Within DFT-LDA, Cu substituting for Zn in ZnSiN2 (P3m1) (1 in 9) is found to have a M_tot per cell of 1 Bohr magnetons and a maximum local spin moment of 0.311 Bohr magnetons. Within r2SCAN+rVV10, P substituting for O in Ba2OI2 (Ibam) (1 in 10) is found to have a M_tot per cell of 1 Bohr magnetons and a maximum local spin moment of 0.546 Bohr magnetons. Within PBE+D3(BJ), a neutral vacant lead site (next to 3 Br and 3 I) in ordered PbBr0.5I1.5 (P3m1, #156) (calculated in a cell of 24 atoms) (remark: doubtful: the moment doesn't fit the electron count, so bands are partly filled on this k-mesh) is found to have a M_tot per cell of 1.884 Bohr magnetons and a maximum local spin moment of 0.222 Bohr magnetons. Within r2SCAN meta-GGA, a neutral vacant nitrogen site (next to 1 Ge, 2 Si and 1 Zr) in ZrSnGeSi3N8 (R3m, #160) (calculated in a cell of 28 atoms) is found to have a M_tot per cell of 0.999 Bohr magnetons and a maximum local spin moment of 0.228 Bohr magnetons. Within r2SCAN meta-GGA, nitrogen substituting for oxygen in CsBe2BO3F2 (R32, #155) (1 in every 12 substituted) is found to have a M_tot per cell of 1 Bohr magnetons and a maximum local spin moment of 0.425 Bohr magnetons. Titanium substituting for scandium in ScCuSTe (Pmm2, #25) (1 in every 8 substituted) was studied in DFT-LDA (remark: doubtful: the moment doesn't fit the electron count, so bands are partly filled on this k-mesh), where its M_tot per cell equals 0.797 Bohr magnetons and its maximum local spin moment equals 0.687 Bohr magnetons. Within GGA-PBE, a neutral vacant nitrogen site (site 8 of 8) in ordered Sn0.5GeSi1.5N4 (Pm, #6) (calculated in a cell of 28 atoms) (remark: doubtful) is found to have a M_tot per cell of 0.458 Bohr magnetons and a maximum local spin moment of 0.095 Bohr magnetons. Nitrogen substituting for oxygen (site 4 of 4) in SrPbTi2O6 (Pmm2, #25) (doped with 16.7% nitrogen) was studied in DFT-LDA (remark: doubtful: the moment doesn't fit the electron count, so bands are partly filled on this k-mesh), where its M_tot per cell equals 0.809 Bohr magnetons and its maximum local spin moment equals 0.214 Bohr magnetons. Within r2SCAN meta-GGA, a neutral vacant yttrium site in NaYS2 (R-3m, #166) (calculated in a cell of 28 atoms) is found to have a M_tot per cell of 3.001 Bohr magnetons and a maximum local spin moment of 0.268 Bohr magnetons. A neutral vacant molybdenum site (next to 6 S) in ordered MoS1.5Se0.5 (P-3m1, #164) (calculated in a cell of 36 atoms) was studied in rSCAN (remark: doubtful: the moment doesn't fit the electron count, so bands are partly filled on this k-mesh), where its M_tot per cell equals 0.970 Bohr magnetons and its maximum local spin moment equals 0.123 Bohr magnetons. Within mBJ, sulfur substituting for nitrogen (next to 3 Al and 1 Sc) in YScAl4N6 (Cm, #8) (1 in every 18 substituted) (remark: doubtful) is found to have a M_tot per cell of 0.000 Bohr magnetons and a maximum local spin moment of 0.001 Bohr magnetons. Within r2SCAN+D3(BJ), Bi substituting for Te in Ga4TeSe3 (P3m1) (1 in 4) (remark: doubtful: the moment doesn't fit the electron count, so bands are partly filled on this k-mesh) is found to have a M_tot per cell of 0.556 Bohr magnetons and a maximum local spin moment of 0.213 Bohr magnetons.